DFT results

dangling bond on an N atom bonded to two Si, near the Si2N2O–Si(001) interface, at a depth of 4.7 Å in amorphous Si2N2O from interface 2
functional: HISS
remark: one site in one model; shallow levels aren't counted
stable charge across the gap of Si: -1 e